r²SCAN+rVV10 predicts that a C atom (bonded to 2 H, N and C; C-N 1.48 Å, C-C 1.52 Å; one of 3 alike) of intact adsorbed Hf(NEtMe)4 on bare TiN (100) substrate (coverage 0.56 per nm²) has an interatomic distance between bonded C and H atoms of 1.10 Å and a height z (z = 0 at the top heavy atom of the adsorbate-free surface) of 2.7 Å.
rev-vdW-DF2 gives the band of the antisymmetric Si-C stretch of CH3 bonded to Si (mixed with the rock of CH3 bonded to Si; one mode per cell) at the reacting site after the step O-H* + SiMe3(NMe2) → O-SiMe3* + HNMe2 on hydroxylated (111) surface of bixbyite In₂O₃ with a bridging OH density of 3.4 nm⁻² (1.8 nm² cell) (remark: not checked against measurements; the product may have lower forms) an integrated IR absorption intensity per cell, polarised along the surface normal of 0.0 km/mol.
r²SCAN ΔSCF on r²SCAN+rVV10 geometries predicts that a C atom (in a molecule with no bond to the surface; bonded to H and 2 C; one of 5 alike) of intact adsorbed aniline on amorphous Si3N4 with 4.3 NH2 and 4.3 NH per nm² (coverage 0.86 per nm²) (remark: not checked against measurements; one small patch, and a learned potential made the glass; the surface is metastable, as it has a lower form) has a ΔE_B C 1s vs. gas-phase aniline C bonded to H and 2 C, mean over 5 such atoms of -1.33 eV, an initial-state part of the C 1s shift (relative to C bonded to H and 2 C in gaseous aniline, a mean over 5 such atoms) of -0.30 eV and a final-state (screening) part of the C 1s shift (relative to C bonded to H and 2 C in gaseous aniline, a mean over 5 such atoms) of -1.03 eV.
r²SCAN-D4//ωB97X-D3(BJ) gives the pre-reaction complex of the gas-phase protolysis TiH₂F₂ + H₂ → TiH₃F + HF (singlet) (remark: not checked against measurements) an enthalpy change from the free reactants at 298 K of 1.4 kJ/mol.
r²SCAN+rVV10 gives a neutral N atom on Sb's site in InSb(110) surface without adsorbates (1.80 nm² cell) a ⟨d(N–host)⟩ for the bonds of N in the top atomic layer of 2.12 Å, a mean N–host bond distance with N in the 2nd atomic layer of 2.24 Å, an average N–host bond length for N in the third atomic layer of 2.26 Å, an average nitrogen–host bond distance in the fourth atomic layer of 2.26 Å and a d_avg of the N–host bonds with N in atomic layer 6 of 2.26 Å.
r²SCAN-D4/SMD//B3LYP-D4 predicts that Si–N bond cleavage in SiF₃-NHCH₃ (a cluster model of SiCN) by F⁻ in aqueous solution (3 further explicit waters, etchant at 1 mol/L, an alternative to the lowest path found, associative path) (remark: this method missed its lab check; ωB97M-V's Si-N barriers are far below those from measured etch rates) has an overall free-energy barrier ΔG‡ (25 °C, largest climb from the reactants or any earlier minimum) of 44.6 kJ/mol.
rev-vdW-DF2//r²SCAN+rVV10 gives the removal of one surface atom as Rh(g) on Rh(100) slab, initially bare, with F surface coverage of 3.5 atoms per square nanometre (1.15 nm² cell) (remark: not checked against measurements; an upper bound) an E_rem, lowest value among the sites found, any ligands sourced from the surface of 6.84 eV.
PBEsol on rescaled r²SCAN geometries predicts that H migration by the interstitial mechanism in Ti5Si3 [P63/mcm] (remark: not checked against measurements) has a diffusion barrier along [001] without ZPE correction of 0.39 eV and a migration energy E_m along [001] including r2SCAN ZPE of 0.44 eV.
PBEsol on rescaled r²SCAN geometries gives a freestanding (101) thin film (t = 0.36 nm) of Os₂Al₃ [I4/mmm, No. 139] (6 atomic layers, both faces Al-terminated and cut 0.59 Å above the next Al layer, 300 K, current along [1-1-1]) (remark: not checked against measurements) a ballistic Landauer conductance per width of 1.31 G₀/nm, a ballistic conductance per unit area of 0.279 ×10¹⁵ S/m², a ballistic conductance per area normalized to the bulk value of 0.900 and a σ/σ_bulk in the constant relaxation time approximation with τ = τ_bulk of 0.517.
r²SCAN on HSE06 geometries gives a complex of a N-on-O substitution and a Nb-on-Hf substitution (NO–NbHf) in baddeleyite-type HfO₂ (charge -1, spin 1/2, on the O site with 4 Hf at a mean 2.20 Å, about C1 symmetry, nucleus: Hf with 6 O at 2.06 to 2.25 Å and 1 N at 2.12 Å, 3.34 Å from the atom with the most spin, mean of 2 alike) a spin density integrated over the atom's Voronoi cell of 0.009 electrons.
RPBE gives a lone Co adatom on the Pt-alloyed Cu(111) surface, with Pt in 25% of top-layer sites (remark: the same calculation in r2SCAN+rVV10 missed its lab check on metal adatoms; the added element's arrangement is assumed) an adsorption energy relative to the free atom (negative = bound) of -2.459 eV.
RPBE//rev-vdW-DF2 predicts that the elementary step SiH₂I₂* → SiH₂I* + I* on CoSi(100) (Co/Si termination, CH₂CHCH₂ precoverage 3.4 nm⁻²) (1.17 nm² cell) (remark: the layer rearranges into a higher form than its reference, and a lower one may exist; the barrier may be too high, as the path starts above the reactants' lowest state) has an E_a of the reverse step, with the products adsorbed apart as the reference of 1.43 eV.